DFT results

## HgMn3Se3Te (space group P3m1), spins ferromagnetic
hybrid DFT (HSE06) results
theoretical band-gap energy: 1.00 eV

## tetragonal Mg2GeO4 (space group I-42d), +3% biaxial (001) strain at constant perpendicular cell length
DD-r2SCANH results
theoretical band-gap energy: 6.65 eV
lab value: Mg2GeO4 (spinel, Fd-3m): optical gap 5.1 eV (film, spectroscopic ellipsometry)

## hexagonal CaPdSb (space group P63/mmc), in the SrPdSb lattice
hybrid DFT (HSE06) results
theoretical band-gap energy: 0.00 eV

## trigonal MgPb3Sn2Te6 (space group P3m1)
hybrid DFT (HSE06) results
theoretical band-gap energy: 0.73 eV